First-principles data

perovskite calcium ferrate(IV) [Pnma, orthorhombic], (001) facet by DFT (r2SCAN) -> WF 5.71 eV
tetragonal Mn₂CoSi [I-4m2, tetragonal], (100) facet by DFT (r2SCAN) -> WF 4.46 eV
orthorhombic FeIr₅ [Cmmm, orthorhombic], (111) facet by r²SCAN+rVV10 -> WF 5.00 eV
cubic WTc₂Si [Fm-3m, cubic], (211) facet by DFT (r2SCAN) -> WF 4.40 eV
monoclinic Ti₃Nb₂Mo [P2₁/m, monoclinic], (10-1) facet by DFT (r2SCAN) -> WF 4.52 eV
hexagonal YV₆Sn₆ [P6/mmm, hexagonal], (0001) facet by r²SCAN+rVV10 -> WF 5.02 eV
Hf3TiN4 [R-3m], (01-15) surface by DFT (r2SCAN) -> WF 3.03 eV
orthorhombic TiGe [Pnma, orthorhombic], (001) facet by DFT (r2SCAN) -> WF 4.12 eV
tetragonal La₄Zn₂O [I4/mmm, tetragonal], (112) facet by DFT (r2SCAN) -> WF 3.17 eV
orthorhombic Pr₃OsSi [Fmmm, orthorhombic], (131) facet by DFT (r2SCAN) -> WF 2.90 eV
hexagonal Cu₂ZrSn [P6₃/mmc, hexagonal], (21-30) facet by DFT (r2SCAN) -> WF 4.64 eV
YPtSb [F-43m], (100) surface by DFT-PBEsol -> WF 3.74 eV